Calculated properties

r2SCAN run on orthorhombic TiMoB (space group Cmcm, #63) finished: energy of formation = -0.6 eV/atom